PBE0-D3(BJ)//ωB97X-D3(BJ) run on the gas-phase silylation Pt(CH3)2(cod) + SiH4 → Pt(SiH3)(CH3)(cod) + CH4, cod: 1,5-cyclooctadiene (remark: not checked against measurements) finished: H(TS) − ΣH(isolated starting reactants) at 298 K for step 2 of 2 on the singlet path = 62.1 kJ mol⁻¹
ωB97M-V//ωB97X-D3(BJ) run on gas-phase silylation Rh(cod)Cp + SiH4 → Rh(SiH3)(cod) + CpH, cod: 1,5-cyclooctadiene (remark: not checked against measurements; one step's saddle wasn't found in DFT) finished: H(TS) − ΣH(isolated starting reactants) at 298 K for step 2 of 2 on the singlet path = 143.7 kJ mol⁻¹